Simulation summary

Calculations on tetragonal La2Mn3ZnSn4 (space group P-4m2) with DFT (PBEsol) (remark: not the ground state) yield a density of 7.309 g/cm³, a mean distance to the nearest neighbour of 2.799 Å, a lattice constant a of 4.377 Å, a lattice constant c of 11.65 Å and a mean distance from the Sn site to its 5 nearest neighbours of 2.688 Å.
Experimentally, Mn2O3 (phase not stated) has a density of 4810 kg/m³. With r2SCAN meta-GGA, we obtain for post-perovskite Mn2O3 (space group Cmcm) a density of 5.530 g/cm³, a mean distance to the nearest neighbour of 1.961 Å, a lattice constant a of 2.853 Å, a lattice constant b of 9.439 Å, a lattice constant c of 7.041 Å and a mean distance from the Mn site to its first shell of neighbours of 2.126 Å.
With rVV10, we obtain for triclinic C26H17I2NO4 (space group P-1) a density of 1.928 g/cm³, a mean distance to the nearest neighbour of 1.209 Å, a lattice constant a of 9.411 Å, a lattice constant b of 9.905 Å, a lattice constant c of 13.11 Å and a mean distance from the I site to its first shell of neighbours of 2.120 Å.
With rev-vdW-DF2, we obtain for VReNbS6 (space group Cm) a density of 5.468 g/cm³, a mean distance to the nearest neighbour of 2.375 Å, a lattice constant a of 16.61 Å, a lattice constant b of 3.192 Å, a lattice constant c of 6.266 Å and a β of the conventional cell of 107.3 °.
Calculations on monoclinic HfV2NiSi4 (space group Pm) with r2SCAN meta-GGA yield a density of 6.844 g/cm³, a mean distance to the nearest neighbour of 2.397 Å, a lattice constant a of 5.011 Å, a lattice constant b of 3.589 Å, a lattice constant c of 6.130 Å and a β of the conventional cell of 96.68 °.
Calculations on orthorhombic ReRu3Co2 (space group Amm2) with r2SCAN meta-GGA yield a density of 13.33 g/cm³, a mean distance to the nearest neighbour of 2.576 Å, a lattice constant a of 4.164 Å, a lattice constant b of 2.657 Å, a lattice constant c of 13.68 Å and a mean distance from the Re site to its 12 nearest neighbours of 2.608 Å.
Calculations on rhombohedral Pt2Cu2Ga (space group R-3m) with r2SCAN meta-GGA yield a density of 14.06 g/cm³, a mean distance to the nearest neighbour of 2.595 Å, a lattice constant a of 2.738 Å, a lattice constant c of 32.03 Å and a mean distance from the Ga site to its 12 nearest neighbours of 2.653 Å.
Calculations on orthorhombic PbHg3Se3Te (space group Pmm2) with HSE06 hybrid DFT yield a density of 7.273 g/cm³, a mean distance to the nearest neighbour of 2.734 Å, a lattice constant a of 4.506 Å, a lattice constant b of 9.218 Å, a lattice constant c of 6.450 Å and a mean distance from the Hg site to its 4 nearest neighbours of 2.742 Å.
With r2SCAN meta-GGA, we obtain for tetragonal MnPt2Cd (space group P4/mmm) a density of 14.54 g/cm³, a mean distance to the nearest neighbour of 2.745 Å, a lattice constant a of 2.906 Å, a lattice constant c of 7.542 Å and a mean distance from the Mn site to its 12 nearest neighbours of 2.768 Å.
With r2SCAN meta-GGA, we obtain for tetragonal Ca2LuPt7P3 (space group I-4m2) a density of 12.62 g/cm³, a mean distance to the nearest neighbour of 2.533 Å, a lattice constant a of 4.065 Å, a lattice constant c of 27.28 Å and a mean distance from the Lu site to its 12 nearest neighbours of 2.896 Å.
With r2SCAN meta-GGA, we obtain for trigonal ordered Hf0.5Zr0.5Co2 (space group P-3m1) a density of 10.14 g/cm³, a mean distance to the nearest neighbour of 2.570 Å, a lattice constant a of 4.872 Å, a lattice constant c of 8.056 Å and a mean distance from the Co site to its 6 nearest neighbours of 2.450 Å.
Calculations on tetragonal Cu2SrSnSe4 (space group I-42m) with r2SCAN meta-GGA yield a density of 5.350 g/cm³, a mean distance to the nearest neighbour of 2.587 Å, a lattice constant a of 6.730 Å, a lattice constant c of 8.900 Å and a mean distance from the Cu site to its 4 nearest neighbours of 2.507 Å.